Computed values

formula & case & functional & mean bond length from Ni to the ligand's phosphoryl O [Å] & mean bond length from Ni to water [Å] & number of hydrogen bonds donated to the outer waters & number of hydrogen bonds accepted from the outer waters \\
\hline
[Ni(H$_2$PO$_4$)(H$_2$O)$_5$]⁺ cation in water & octahedral, triplet, ligand bound by 1 phosphoryl O, protonated at phosphoryl O ×2; ligand, in any protonation state: phosphate & B3LYP-D4/C-PCM with 12 explicit outer waters & 2.086 & 2.108 & 10 & 7 \\
[Ni(C$_2$H$_5$O$_7$P$_2$)(H$_2$O)$_4$]⁻ dissolved in water & octahedral, triplet, ligand bound by 2 phosphoryl O, protonated at alcohol O and phosphoryl O; ligand, in any protonation state: 1-hydroxyethane-1,1-diphosphonate & B3LYP-D4/C-PCM with 12 explicit outer waters & 2.077 & 2.115 & 7 & 10 \\